We ran r2SCAN with semicore states on an In atom (bonded to 6 O at 2.10 to 2.35 Å) in reduced-density amorphous InGaZnO4 (ρ = 5.53 g cm⁻³) (defect-free, quenched sample 1) (remark: such values missed their lab check, which had only other elements; a learned potential made the glass) and found that its C_Q(¹¹⁵In) is 257 MHz.